A15 IrMo3 (uniaxial [111] strain of +2%, laterally clamped) was studied in r2SCAN meta-GGA, where its density of states within about 0.2 eV of the Fermi level equals 1.069 states/eV per atom, its energy relative to the unstrained cell equals 7.932 meV/atom and its uniaxial stress, positive in tension equals 8.038 GPa.

Within r2SCAN meta-GGA, rhombohedral Ti3N in #167 is found to have a volume of 13.8 Å³/atom.

Within r2SCAN meta-GGA, Ba2AuAlO4 in P4/mmm is found to have an onset of strong absorption (10 per μm) of 3.218 eV, a reflectance at 589 nm of 16.43 %, a refractive index at 589 nm of 2.363, an extinction coefficient at 589 nm of 0.000, a refractive index at 193 nm of 2.118 and an extinction coefficient at 193 nm of 0.704.

Within PET-OMat-S (machine-learned potential), rhombohedral GaV2C in #166 is found to have a formation energy of -0.48 eV/atom.

Within rev-vdW-DF2, hexagonal SiC in #187 (+1% [11-20] uniaxial strain) is found to have a lowest optical phonon at the zone centre (negative if imaginary) of 62.49 cm⁻¹.

Within rVV10, monoclinic ordered CaI0.5Cl1.5 in #8 is found to have a formation energy of -2.45 eV/atom.

Within GGA-PBEsol, TlAgSe in P4/nmm is found to have an elastic constant C11 of 52.66 GPa, an elastic constant C12 of 22.38 GPa, an elastic constant C13 of 32.75 GPa, an elastic constant C33 of 42.95 GPa and an elastic constant C44 of -1.32 GPa.

cubic GaFe in #221 (same cell size and shape as FeAl) was studied in GGA-PBEsol, where its density of states within about 0.2 eV of the Fermi level equals 1.147 states/eV per atom, its mean Fermi velocity equals 2.837 10⁵ m/s, its spin polarisation near the Fermi level equals -72.63 % and its largest spin moment on one atom equals 0.706 μB.

Within GFN1-xTB (tight binding), rhombohedral Al2In2As3P in #160 is found to have a volume of 23.9 Å³/atom.

orthorhombic Pt4WHf in #47 was studied in r2SCAN meta-GGA, where its elastic Debye temperature equals 306.0 K.

hexagonal RbIBr2 in #194 was studied in SCAN, where its calculated band gap equals 2.23 eV.

Within HSE06 hybrid DFT, ε-Ti2N in P42/mnm is found to have a lowest optical phonon at the zone centre (negative if imaginary) of 64.27 cm⁻¹.

Within MACE-MPA-0+D3(BJ) (machine-learned potential), K2CuIrH6 in P-3m1 (+0.5% biaxial strain in the (0001) plane) is found to have a lowest optical phonon at the zone centre (negative if imaginary) of -64.38 cm⁻¹.

Within MACE-MPA-0 (machine-learned potential), CaLaSi2 in Pmc21 is found to have a shear modulus (Hill average) of 41.67 GPa, a Young's modulus (Hill average) of 102.6 GPa, a Poisson's ratio (Hill average) of 0.231, a longitudinal speed of sound in a polycrystal of 5.468 km/s, a transverse speed of sound in a polycrystal of 3.235 km/s and an elastic Debye temperature of 367.3 K.

rhombohedral SrRaO2 in #166 was studied in r2SCAN meta-GGA, where its highest zone-centre vibration of the computed cell equals 402.8 cm⁻¹.

Within CAM-B3LYP, Sr3In2As4 in C2/m is found to have a calculated band gap of 3.23 eV.

Within r2SCAN meta-GGA, BaPbCl4 in P4/mmm (remark: without LO-TO splitting) is found to have a highest zone-center phonon of 202 cm-1.

Within r2SCAN+D3(BJ)-ATM, B2PAs in P-4m2 (at 16 GPa) (remark: without LO-TO splitting) is found to have a highest zone-center phonon of 844 cm-1.

Within WC, tetragonal AlCu2Ta in #123 is found to have a density of states within about 0.2 eV of the Fermi level of 0.483 states/eV per atom and a mean Fermi velocity of 5.957 10⁵ m/s.

trigonal MoTi5CN5 in #156 was studied in r2SCAN+D3(BJ)-ATM, where its volume equals 9.6 Å³/atom.

Within GGA-PBEsol, rhombohedral MoB3 in #166 is found to have a density of states within about 0.2 eV of the Fermi level of 0.120 states/eV per atom.

rhombohedral In2YNaCl6 in #146 was studied in r2SCAN meta-GGA, where its electron effective mass equals 0.87 m_e.

Within rMS-RPBEl, tetragonal Li5LaF8 in #119 is found to have a calculated band gap of 7.07 eV.

Within PET-MAD-S 1.6 (machine-learned potential), cristobalite-type BAsO4 in I-4 (+1.2% biaxial strain in the (110) plane) is found to have an energy relative to the unstrained cell of 1.399 meV/atom and a mean in-plane stress, positive in tension of 1.599 GPa.